Simulation summary

GeS2 (space group No. 122), under 6 GPa
functional: GGA-PBEsol
theoretical direct band gap: 1.938 eV

Tl2MgF4 (space group I4/mmm)
functional: HSEsol
theoretical direct band gap: 4.560 eV
direction-averaged hole mass m_h (harmonic mean): 0.869 m0
stiffness matrix element C11: 91.23 GPa
stiffness matrix element C12: 35.56 GPa
stiffness matrix element C13: 25.16 GPa
stiffness matrix element C33: 42.56 GPa

Al6PAs4Sb (space group No. 25)
functional: HSE
theoretical direct band gap: 1.678 eV

Ag2ZnSnS2Te2 (space group Fmm2)
functional: HSE
theoretical direct band gap: 0.359 eV